Computed values

Task: estimate the r²SCAN+rVV10 result for RuO4 adsorbed on a full inhibitor layer of N,N-dimethylaniline (bound by PhNMe2 → C8H10N* + ½ H2; 1.9 per nm²), less one molecule per cell, on clean Ru(0001) (supercell area of 1.57 nm²).
Answer: shortest O–Ru distance between the molecule and the surface (O in the molecule, Ru in the surface) 1.95 Å, height of the precursor's Ru relative to the undisturbed layer's topmost non-H atom -0.5 Å and total Bader charge of the adsorbed molecule -1.51 e